Simulation summary

crystal	system	method	remark	reaction energy before product desorption, relative to the separated reactants [eV]
amorphous HfO2 surface bearing 6.7 OH groups per nm²	reaction MoCl5 → MoCl4* + Cl* at a full inhibitor layer of bis(dimethylamino)dimethylsilane (bound by SiMe2(NMe2)2 + H* → SiC4H12N* + C2H7N; 1.7 per nm²), less one molecule per cell,, 1.19 nm² surface unit cell	rev-vdW-DF2//r²SCAN+rVV10	not checked against measurements; in the adsorbed product the ligand only bridges to the surface; one patch of a glass that a learned potential made	-1.80
bare TiN(100) surface	reaction [C2H5S]* + Ru(tmm)(CO)3 → [C2H5S]Ru(tmm)(CO)2* + CO (Ru(tmm)(CO)3 = tricarbonyl(trimethylenemethane)ruthenium) at a full inhibitor layer of diethyl sulfide (bound by Et2S → C2H5S* + C2H5*; 2.2 per nm²), less one molecule per cell,, 1.78 nm² surface unit cell	optB88-vdW//r²SCAN+rVV10	not checked against measurements	-0.45